triclinic ordered In0.1Al0.9Sb in No. 1, tin on the aluminum site (Sn_{Al}) (site 9 of 9), substitution level 1/18 / r2SCAN+D3(BJ)-ATM / substitution energy: 1.32 eV